DFT results

With rev-vdW-DF2, we obtain for decomposition of adsorbed Rh(CH2CHCH2)(CH2CHCH) to adsorbed Rh(CH2CHCH2) and adsorbed CH2CHCH on the Rh(111) surface (remark: the saddle has no imaginary mode on a rigid slab) a Rh-C bond length in the transition state (breaking bond) of 3.12 Å, a Q_ads^TS (Bader, net) of -0.15 e and a ZPE correction to the forward barrier of -0.03 eV.